| crystal | case | functional | remark | result |
|---|---|---|---|---|
| melt-quenched amorphous InGaZnO4 (quench rate 3 K/ps) | O atom (bonded to 1 In, 1 Ga and 1 Zn; 3.36 Å from the defect) at interstitial H (charge -1; as a hydroxyl; nearest metals Ga at 2.4 Å, In at 2.7 Å, Ga at 2.7 Å, In at 2.9 Å and Ga at 3.2 Å) | HSE06 on r2SCAN geometries | such values missed their lab check; a learned potential made the glass; it may ionize in a larger cell; metals trap two of the electrons, and in HSE06 such forms are almost never as stable as charge +1 | quadrupole coupling C_Q of ¹⁷O 5.41 MHz |
| amorphous indium gallium zinc oxide with an atomic ratio of In:Ga:Zn = 1:1:2 | O atom (bonded to 2 In and 2 Zn; 3.88 Å from the defect) at interstitial H (charge +1; as a hydroxyl; nearest metals Zn at 2.3 Å, Ga at 2.4 Å, Ga at 2.7 Å, Zn at 2.9 Å and Zn at 3.1 Å) | HSE06 on r2SCAN geometries | such values missed their lab check; a learned potential made the glass; includes a lasting rearrangement of the glass | quadrupole coupling C_Q of ¹⁷O -1.85 MHz |
| amorphous In-Zn oxide (In:Zn = 1:1) | O atom (bonded to 3 In and 1 Zn; 3.94 Å from the defect) at interstitial H (charge +1; as a hydroxyl; nearest metals Zn at 2.5 Å, Zn at 2.5 Å, In at 2.8 Å, In at 2.9 Å and In at 3.1 Å) | r2SCAN | such values missed their lab check; a learned potential made the glass; the sign means little, as η is near 1 | quadrupole coupling C_Q of ¹⁷O -2.51 MHz; field-gradient asymmetry η 0.94 |
| amorphous In-Ga-O with In:Ga = 1:1 | O atom (bonded to 1 In and 2 Ga; 2.67 Å from the defect) at an O vacancy holding one H (charge -1; as H on metal; the missing O was bonded to 1 In and 2 Ga; nearest metals Ga at 1.9 Å, Ga at 2.1 Å, In at 2.2 Å, In at 3.5 Å and Ga at 3.7 Å) | LAK on r2SCAN geometries | such values missed their lab check; a learned potential made the glass; metals trap two of the electrons, and in HSE06 such forms are almost never as stable as charge +1 | quadrupole coupling C_Q of ¹⁷O 4.06 MHz |